Simulation summary

Nb5C2 (space group C2/c) was studied in DFT-LDA, where its compression modulus equals 234 GPa.